First-principles data

r2SCAN+rVV10 run on YP (100) (Fm-3m) grown on MgMoN2 (10-12) (P63/mmc) (remark: this method failed a lab check: work of separation) finished: work of separation = 1.63 J/m²
r2SCAN+rVV10 run on ZrIr3 (100) (Pm-3m) grown on Cu (100) (Fm-3m) finished: work of separation = 4.02 J/m², shortest distance across = 2.42 Å, contact potential = 0.538 eV
r2SCAN+rVV10 run on Fm-3m MgO(100) on R-3m Sb2Te3(0001) finished: work of separation = 0.322 J/m², shortest distance across = 3.38 Å, interface dipole = -0.133 eV
r2SCAN+rVV10 run on LiB3O5 (100) (Pna21) grown on CuGaS2 (110) (I-42d) finished: work of separation = 0.589 J/m², shortest distance across = 1.90 Å, interface dipole = -1.37 eV
r2SCAN+rVV10 run on PdCu3 (110) (Pm-3m) grown on Na2S5 (011) (Pnma) (remark: this method failed a lab check: work of separation) finished: work of separation = 1.86 J/m²
r2SCAN+rVV10 run on AgInS2 (101) (I-42d) grown on Al2O3 (01-12) (R-3c) finished: work of separation = 0.754 J/m², shortest distance across = 2.21 Å, interface dipole = 0.831 eV
r2SCAN+rVV10 run on MgGeAs2 (110) (I-42d) grown on Li2S (110) (Fm-3m), fit 2 finished: work of separation = 1.08 J/m², shortest distance across = 2.45 Å, interface dipole = 1.18 eV
r2SCAN+rVV10 run on P213 FeSi(100) on F-43m CdTe(100), fit 2 finished: work of separation = 1.30 J/m², shortest distance across = 2.56 Å, interface dipole = 0.0681 eV
r2SCAN+rVV10 run on YVO4 (110) (I41/amd) grown on Cu2CdSiS4 (110) (Pmn21) finished: work of separation = 0.576 J/m², shortest distance across = 2.14 Å, interface dipole = -0.138 eV
r2SCAN+rVV10 run on P63/mmc Li3As(0001) on I-42d CaGeN2(110) finished: work of separation = 1.14 J/m², shortest distance across = 1.84 Å, interface dipole = -0.203 eV
r2SCAN+rVV10 run on TiGa3 (112) (I4/mmm) grown on YAlO3 (001) (Pnma) (remark: this method failed a lab check: work of separation) finished: work of separation = 1.37 J/m²
r2SCAN+rVV10 run on RuO2 (110) (P42/mnm) grown on TaSb2 (20-1) (C2/m), fit 2 finished: work of separation = 1.53 J/m², shortest distance across = 1.87 Å, contact potential = 0.706 eV
r2SCAN+rVV10 run on Zn (0001) (P63/mmc) grown on FeSe2 (010) (Pnnm), fit 2 (remark: this method failed a lab check: work of separation) finished: work of separation = 0.703 J/m²
r2SCAN+rVV10 run on Na3AgO2 (011) (Ibam) grown on CuInS2 (101) (I-42d) finished: work of separation = 1.51 J/m², shortest distance across = 2.07 Å, interface dipole = -2.59 eV
r2SCAN+rVV10 run on Cu2ZnGeSe4 (001) (I-42m) grown on GaAs (100) (F-43m) finished: work of separation = 1.31 J/m², shortest distance across = 2.33 Å, interface dipole = -0.461 eV
r2SCAN+rVV10 run on BaAgP (10-10) (P63/mmc) grown on SrCaSi (101) (Pnma) finished: work of separation = 1.11 J/m², shortest distance across = 2.33 Å, interface dipole = 0.727 eV
r2SCAN+rVV10 run on Ti2AlN (0001) (P63/mmc) grown on InAs (111)A (F-43m) (remark: this method failed a lab check: work of separation) finished: work of separation = 3.44 J/m²
r2SCAN+rVV10 run on Ni (100) (Fm-3m) grown on ZrRu (100) (Pm-3m) finished: work of separation = 4.51 J/m², shortest distance across = 2.36 Å, contact potential = 0.883 eV
r2SCAN+rVV10 run on P-3m1 La2O3(0001) on Pnma SrIn2O4(001) finished: work of separation = 1.27 J/m², shortest distance across = 2.16 Å, interface dipole = 0.597 eV
r2SCAN+rVV10 run on TiN (001)/TaN-terminated TaN (0001) (ε-TaN structure) stack finished: work of separation = 2.09 J/m², work of adhesion (at most twice the metal's surface energy) = 2.09 J/m², contact angle = 79.9 degrees, spacing = 2.09 Å
r2SCAN+rVV10 run on R32 Ni3S2(10-11) on Pmna PdP2O6(210) (remark: this method failed a lab check: work of separation) finished: work of separation = 1.12 J/m²
r2SCAN+rVV10 run on TiN (100) (Fm-3m) grown on InSe (0001) (R3m), fit 2 (remark: this method failed a lab check: work of separation) finished: work of separation = 0.514 J/m²
r2SCAN+rVV10 run on Ca(111) on Nb2C(01−12) (anti-CdI2 structure) finished: work of separation = 2.01 J/m², work of adhesion (at most twice the metal's surface energy) = 1.12 J/m², contact angle = 0 degrees, spacing = 2.12 Å
r2SCAN+rVV10 run on Cc Cu2GeSe3(010) on R-3 TiNb3O6(10-11) finished: work of separation = 0.898 J/m², shortest distance across = 1.86 Å, interface dipole = 0.890 eV
r2SCAN+rVV10 run on Si (110) (Fd-3m) grown on BiOF (001) (P4/nmm), fit 2 finished: work of separation = 0.907 J/m², shortest distance across = 1.68 Å, interface dipole = 1.55 eV
r2SCAN+rVV10 run on P-3m1 BaMg2P2(10-11) on I-42d AgGaSe2(110), fit 2 finished: work of separation = 0.675 J/m², shortest distance across = 2.38 Å, interface dipole = -2.00 eV
r2SCAN+rVV10 run on Mo2C (101) (Pbcn) grown on ZrO2 (101) (P42/nmc) (remark: this method failed a lab check: work of separation) finished: work of separation = 1.90 J/m²
r2SCAN+rVV10 run on NbP (103) (I41md) grown on FePd (100) (P4/mmm) finished: work of separation = 3.09 J/m², shortest distance across = 2.22 Å, contact potential = 1.02 eV
r2SCAN+rVV10 run on Si (100) (Fd-3m) grown on CaP (10-10) (P-62m) finished: work of separation = 1.98 J/m², shortest distance across = 2.27 Å, interface dipole = 1.99 eV
r2SCAN+rVV10 run on Sr2Ru3O10 (100) (C2/m) grown on Au (111) (Fm-3m) finished: work of separation = 0.647 J/m², shortest distance across = 2.41 Å, contact potential = -1.02 eV
r2SCAN+rVV10 run on PdS2 (001) (Pbca) grown on RuS2 (100) (Pa-3) finished: work of separation = 1.37 J/m², shortest distance across = 2.42 Å, interface dipole = 0.299 eV
r2SCAN+rVV10 run on YInO3 (10-10) (P63cm) grown on ScPtSb (100) (F-43m) finished: work of separation = 1.94 J/m², shortest distance across = 1.91 Å, interface dipole = -0.881 eV